Computed values

crystal & symmetry & case & functional & D(E) averaged from about 0.2 eV below to about 0.2 eV above E_F [states/eV per atom] \\
\hline
orthorhombic CoGa₂ & #63 & (001) facet, 22.4 Å film & DFT-r2SCAN & 0.424 \\